Computed values

[DFT-LDA] Cl1 K1 N2 Na1 (C2/m): V/N = 18.2 Å³ per atom
[DFT (PBEsol)] Bi2 Sc3 (R-3m): lowest zone-center optical phonon frequency (negative if imaginary) = 42.91 cm^-1
[PET-MAD-S 1.6 (machine-learned potential)] Al3 As3 Ga1 Sb1 (P3m1): Hill-averaged shear modulus GH = 35.42 GPa, E_VRH = 89.37 GPa, elastic stiffness coefficient c11 = 111.6 GPa, elastic stiffness coefficient c12 = 42.30 GPa, elastic stiffness coefficient c13 = 29.16 GPa, elastic stiffness coefficient c33 = 138.2 GPa
[DFT-LDA] Ga1 H1 S1 Si2 (P3m1): V/N = 18.5 Å³ per atom
[DFT (PBEsol)] Bi1 Br4 Cd1 Cl2 In1 (C2): static dielectric constant ε0 = 15.1
[DFT (PBEsol)] Pt2 Rh1 Ta3 (P4/mmm): ρλ along the c-axis = 11.47 10⁻¹⁶ Ω m², Poisson's ratio (Voigt–Reuss–Hill average) = 0.309, polycrystalline longitudinal sound velocity = 4.820 km s⁻¹, vt (polycrystal) = 2.532 km s⁻¹, Debye temperature ΘD from the average sound velocity = 336.6 K
[optB88-vdW] Ir1 Nb1 Pb1 (F-43m) (remark: without LO-TO splitting): top zone-centre optical mode = 167 cm^-1
[MS-B86bl] Cu2HfSTe2 (C2/m): calculated band-gap energy = 0.41 eV
[DFT-LDA] Bi2 Sn1 Zn1 (I-42d), under uniaxial strain of +1.5% in the [001] direction: V/N = 32.9 Å³ per atom
[MACE-MPA-0 (machine-learned potential)] Al3 Ir2 Ni1 Ti3 (P-62m): elastic stiffness coefficient c44 = 82.78 GPa, Poisson's ratio (Voigt–Reuss–Hill average) = 0.296, polycrystalline longitudinal sound velocity = 5.367 km s⁻¹, vt (polycrystal) = 2.889 km s⁻¹, Debye temperature ΘD from the average sound velocity = 390.8 K
[r²SCAN+SOC] Ge2 Pb1 Sn1 Te6 (P312): near-Fermi-level density of states (DOS, window half-width ≈ 0.2 eV) = 0.306 states/eV per atom
[HISS] TiRuGa (P-62m): near-Fermi-level density of states (DOS, window half-width ≈ 0.2 eV) = 0.183 states/eV per atom
[r²SCAN-L] Au2 In2 Sb1 Sn1 (R3m): V/N = 25.5 Å³ per atom
[optB88-vdW] Br3 Hg1 Li1 (C2/m): calculated band-gap energy = 1.74 eV
[r2SCAN meta-GGA] Co1 Si1 V1 (P-62m): near-Fermi-level density of states (DOS, window half-width ≈ 0.2 eV) = 0.776 states/eV per atom, electron spin polarization in an energy window around EF = 22.69 %, largest atomic spin magnetic moment = 0.842 Bohr magnetons
[PET-OMat-S (machine-learned potential)] As1 Bi2 Ga4 Sb1 (I-4): bulk modulus B0 = 40 GPa